## BeMgSi₂C₃ (P6₃/mmc, no. 194), gap: HSE06, wavelength: 589, thickness: 500
r²SCAN with independent particles and HSE06's gap, where absorption reaches 1 per μm results
remark: by direct transitions alone, 1.40 eV above the indirect gap
photon energy at which the absorption coefficient reaches 1 μm⁻¹: 3.77 eV

## hexagonal GaInO₃
r²SCAN with independent particles and HSE06's gap, where absorption reaches 1 per μm results
remark: by direct transitions alone, 0.26 eV above the indirect gap
photon energy at which the absorption coefficient reaches 1 μm⁻¹: 3.54 eV

## WLuSe₂Br₃ (P3̄, no. 147)
r²SCAN+rVV10 with independent particles and HSE06's gap, where absorption reaches 1 per μm results
remark: by direct transitions alone, 0.20 eV above the indirect gap
photon energy at which the absorption coefficient reaches 1 μm⁻¹: 1.82 eV

## SnCaTe₂ (P4/mmm, no. 123), gap: own, wavelength: 589, thickness: 500
r²SCAN+rVV10 with independent particles and r²SCAN+rVV10's gap, where absorption reaches 1 per μm results
photon energy at which the absorption coefficient reaches 1 μm⁻¹: 0.52 eV

## AsSeI (P2₁/c, no. 14)
r²SCAN+rVV10 with independent particles and HSE06's gap, where absorption reaches 1 per μm results
remark: by direct transitions alone, 0.10 eV above the indirect gap
photon energy at which the absorption coefficient reaches 1 μm⁻¹: 2.15 eV

## CdSiSe₂S (P4₂/mnm, no. 136)
r²SCAN with independent particles and HSE06's gap, where absorption reaches 1 per μm results
remark: by direct transitions alone, 0.34 eV above the indirect gap
photon energy at which the absorption coefficient reaches 1 μm⁻¹: 3.52 eV

## Pb₂BO₃F (P1, no. 1), gap: HSE06, wavelength: 589, thickness: 500
r²SCAN with independent particles and HSE06's gap, where absorption reaches 1 per μm results
remark: by direct transitions alone, 0.18 eV above the indirect gap
photon energy at which the absorption coefficient reaches 1 μm⁻¹: 4.31 eV

## Au₂CuK₃As₂ (C2/m, no. 12), gap: HSE06, wavelength: 589, thickness: 500
r²SCAN with independent particles and HSE06's gap, where absorption reaches 1 per μm results
remark: by direct transitions alone, 0.13 eV above the indirect gap
photon energy at which the absorption coefficient reaches 1 μm⁻¹: 1.58 eV